First-principles data

Ge(111) surface with each topmost Ge atom bonded to one H atom, etch step (*Ge)GeH(OH)2 + HF(g) → *GeH + GeHF(OH)2(g) (HF breaking the last Ge-Ge back bond), 1.25 nm² cell | r2SCAN+rVV10 | interatomic distance between the newly bonded Ge and H atoms in the product: 1.54 angstrom